DFT results

Mn2CdZnO4 (I-42m, no. 121), fixed Mg2CdZnO4 cell
functional: PET-OMat-S (machine-learned potential)
min. optical phonon freq. at Γ (imag. as negative): 82.12 cm-1

InAl5As3P3 (P3m1, no. 156)
functional: DFT (r2SCAN)
min. optical phonon freq. at Γ (imag. as negative): 40.71 cm-1

Bi2OSe2 (C2/m)
functional: HSE06+D3(BJ)
min. optical phonon freq. at Γ (imag. as negative): 39.34 cm-1

CsRbHOCl (P1, no. 1), under biaxial strain of +1.5% in the (001) plane
functional: hybrid DFT (HSE06)
min. optical phonon freq. at Γ (imag. as negative): 33.71 cm-1

PbSnSSe (R-3m, no. 166), -3% biaxial strain parallel to (0001), zero out-of-plane strain
functional: DFT-PBEsol
min. optical phonon freq. at Γ (imag. as negative): 46.05 cm-1

HfZrSi2O8 (I-4), -2.4% biaxial strain in the (001) plane
functional: DFT-PBEsol
min. optical phonon freq. at Γ (imag. as negative): 170.2 cm-1
lattice thermal conductivity (κ_xx + κ_yy + κ_zz)/3 at 300 K: 14.20 W/(m·K)
lattice contribution to the thermal conductivity normal to the c axis at 300 K: 16.54 W/(m·K)
κ_ph ∥ c at 300 K: 9.534 W/(m·K)
κ_l,avg (300 K, no isotope scattering): 14.35 W/(m·K)

TaNb4Mo (Cmmm, no. 65), +2% [100] uniaxial strain, lateral dimensions fixed
functional: DFT-PBEsol
min. optical phonon freq. at Γ (imag. as negative): 111.2 cm-1

In3AlN2As2 (C2)
functional: SevenNet-0 (machine-learned potential)
min. optical phonon freq. at Γ (imag. as negative): 47.52 cm-1

K2MgSnTe4 (I-42m)
functional: DFT-PBEsol
min. optical phonon freq. at Γ (imag. as negative): 46.98 cm-1

Mg2Hf2Ti (I4/mmm)
functional: hybrid DFT (HSE06)
min. optical phonon freq. at Γ (imag. as negative): 68.75 cm-1

YGeNO2 (Imma, no. 74)
functional: DFT (r2SCAN)
min. optical phonon freq. at Γ (imag. as negative): -84.10 cm-1

Nb2VRh (P4/mmm, no. 123), +4.5% biaxial strain parallel to (001), zero out-of-plane strain
functional: SG4
min. optical phonon freq. at Γ (imag. as negative): 109.0 cm-1

Ba2ScBiO6 (R-3, no. 148)
functional: optPBE-vdW
min. optical phonon freq. at Γ (imag. as negative): 22.20 cm-1

Mg2SeTe (I-42d, no. 122), +2.4% biaxial strain parallel to (001), zero out-of-plane strain
functional: DFT-PBEsol
min. optical phonon freq. at Γ (imag. as negative): 64.96 cm-1
orientationally averaged electronic relative permittivity ε_r,∞: 5.282
polarization-averaged long-wavelength refractive index: 2.298
birefringence (n_e − n_o): -0.001

YGaAl2N4 (Pmm2, no. 25), +1.2% uniaxial strain parallel to [010]
functional: DFT (r2SCAN)
min. optical phonon freq. at Γ (imag. as negative): 134.1 cm-1
orientationally averaged electronic relative permittivity ε_r,∞: 5.417
polarization-averaged long-wavelength refractive index: 2.327

Ca2V2O7 (P-1), +2% biaxial strain in the (001) plane
functional: DFT-PBEsol
min. optical phonon freq. at Γ (imag. as negative): 62.88 cm-1
orientationally averaged electronic relative permittivity ε_r,∞: 4.027
polarization-averaged long-wavelength refractive index: 2.007

Al5P4As (Imm2, no. 44)
functional: GFN1-xTB (tight binding)
min. optical phonon freq. at Γ (imag. as negative): 74.96 cm-1

KTaO3 (Pm-3m), -0.75% biaxial strain in the (110) plane
functional: DFT (r2SCAN)
min. optical phonon freq. at Γ (imag. as negative): 51.09 cm-1

PS2 (C2, no. 5)
functional: r²SCAN+D3(BJ)
min. optical phonon freq. at Γ (imag. as negative): 37.46 cm-1

CaCu2SiSe4 (I-42m, no. 121)
functional: DFT (r2SCAN)
min. optical phonon freq. at Γ (imag. as negative): 38.88 cm-1

CaMg2Pd3 (P4/mmm, no. 123)
functional: optPBE-vdW
min. optical phonon freq. at Γ (imag. as negative): 74.36 cm-1

V2NP (P63/mmc)
functional: DFT-PBEsol
min. optical phonon freq. at Γ (imag. as negative): 130.9 cm-1
basal-plane ρ_e-ph at 300 K: 38.89 micro-ohm cm
phonon-limited resistivity along the c axis at 300 K: 41.50 micro-ohm cm
e-ph coupling constant: 0.810
electron mean free path λ (300 K): 2.619 nm

SrCa4CdSe6 (C2/m, no. 12)
functional: DFT-PBEsol
min. optical phonon freq. at Γ (imag. as negative): 55.93 cm-1
orientationally averaged electronic relative permittivity ε_r,∞: 6.380
polarization-averaged long-wavelength refractive index: 2.526

LaNiAs (P6_3/mmc, no. 194)
functional: DFT (r2SCAN)
min. optical phonon freq. at Γ (imag. as negative): 78.10 cm-1